Calculated properties

compound	symmetry	case	method	N(E) within ~0.4 eV of E_F [states/eV per atom]	spin polarization P close to the Fermi level [%]	total spin magnetic moment of the cell [μ_B]	maximum local spin moment [μ_B]
MnAl intermetallic	Pm-3m	vanadium substituting for Mn, 1-in-16 replacement	PBEsol	0.936	-62.83	30.86	2.144